{"formula": "Ta3Mo4", "sg": "R-3m", "case": "(0001) surface plane, t_film = 13.0 Å", "xc": "HSE06", "remark": "doubtful: it includes the strain energy of another functional's geometry", "surface energy [J/m²]": 3.88}
{"formula": "Ca6AgGa5", "sg": "Cmmm", "case": "(010) surface plane, t_film = 7.7 Å", "xc": "HSE06", "remark": "doubtful: it includes the strain energy of another functional's geometry", "surface energy [J/m²]": 0.80}
{"formula": "SrIr2Si2", "sg": "P4/nmm", "case": "(100) surface, 8.3 Å film", "xc": "PBEsol", "surface energy [J/m²]": 1.49}
{"formula": "ordered Zr0.25Ti0.75N", "sg": "I4/mmm", "case": "(100) surface plane, t_film = 8.6 Å", "xc": "SevenNet-0 (machine-learned potential)", "surface energy [J/m²]": 1.27}
{"formula": "Sb5Se8", "sg": "F-43m", "case": "(001) surface plane, t_film = 5.8 Å", "xc": "MACE-MPA-0 (machine-learned potential)", "surface energy [J/m²]": 0.08}
{"formula": "YPtP", "sg": "P-6m2", "case": "(11-20) surface plane, t_film = 12.2 Å", "xc": "WC", "remark": "doubtful: it includes the strain energy of another functional's geometry", "surface energy [J/m²]": 1.57}
{"formula": "ordered Ba0.5Ca0.5F", "sg": "R-3m", "case": "(10-10) surface plane, t_film = 6.3 Å", "xc": "HSEsol", "remark": "doubtful: it includes the strain energy of another functional's geometry", "surface energy [J/m²]": 0.55}
{"formula": "TaRh2", "sg": "Cmcm", "case": "(001) surface plane, t_film = 9.7 Å", "xc": "MACE-MPA-0 (machine-learned potential)", "surface energy [J/m²]": 2.35}
{"formula": "PuTe2", "sg": "P4/nmm", "case": "(101) surface plane, t_film = 7.8 Å", "xc": "LDA", "surface energy [J/m²]": 0.74}
{"formula": "YRhPdZn", "sg": "F-43m", "case": "(110) surface, 9.1 Å film", "xc": "r2SCAN", "surface energy [J/m²]": 1.13}
{"formula": "AlN", "sg": "P4_2/mnm", "case": "(110) surface plane, t_film = 5.6 Å", "xc": "AM05", "remark": "doubtful: it includes the strain energy of another functional's geometry", "surface energy [J/m²]": 2.65}
{"formula": "ordered Hg0.75Zn0.25Te", "sg": "R3m", "case": "(11-20) surface plane, t_film = 6.8 Å", "xc": "PET-OMAD-S+D3(BJ) (machine-learned potential)", "surface energy [J/m²]": 0.42}
{"formula": "Hf5NbFe4", "sg": "P4/mmm", "case": "(110) surface, 8.8 Å film", "xc": "r2SCAN", "surface energy [J/m²]": 2.39}
{"formula": "Y6In2N", "sg": "Fm-3m", "case": "(111) surface, 16.6 Å film", "xc": "PBEsol", "surface energy [J/m²]": 1.13}
{"formula": "YRu2GeSi", "sg": "I4mm", "case": "(100) surface plane, t_film = 6.2 Å", "xc": "r²SCAN+rVV10", "remark": "doubtful: it includes the strain energy of another functional's geometry", "surface energy [J/m²]": 2.45}
{"formula": "Mg3ZnIn2", "sg": "P4/mmm", "case": "(110) surface, 6.7 Å film", "xc": "PBEsol", "surface energy [J/m²]": 0.71}
{"formula": "W2Mo13", "sg": "P-1", "case": "(001) surface plane, t_film = 12.8 Å", "xc": "EAM (force field)", "remark": "doubtful: a label or description may not fit the structure that was computed", "surface energy [J/m²]": 2.90}
{"formula": "ZrAuIn", "sg": "F-43m", "case": "(110) surface plane, t_film = 15.9 Å", "xc": "r2SCAN", "surface energy [J/m²]": 1.79}
{"formula": "MgAg2Cu", "sg": "I-4m2", "case": "(100) surface plane, t_film = 7.9 Å", "xc": "r²SCAN+rVV10", "surface energy [J/m²]": 1.29}
{"formula": "Hf2Co3Si4", "sg": "P2_1/c", "case": "(001) surface plane, t_film = 9.6 Å", "xc": "MACE-MPA-0 (machine-learned potential)", "surface energy [J/m²]": 2.27}
{"formula": "MnFe7", "sg": "Cmmm", "case": "(100) surface plane, t_film = 6.9 Å", "xc": "PBEsol", "remark": "doubtful", "surface energy [J/m²]": 3.02}
{"formula": "MgPdGa", "sg": "Pnma", "case": "(010) surface plane, t_film = 8.3 Å", "xc": "GAM", "remark": "doubtful: it includes the strain energy of another functional's geometry", "surface energy [J/m²]": 0.99}
{"formula": "Ta2Ni3Al", "sg": "P6_3/mmc", "case": "(10-10) surface plane, t_film = 4.2 Å", "xc": "MACE-MPA-0 (machine-learned potential)", "surface energy [J/m²]": 2.45}
{"formula": "HfNH", "sg": "F-43m", "case": "(110) surface plane, t_film = 10.4 Å", "xc": "PBEsol", "surface energy [J/m²]": 1.61}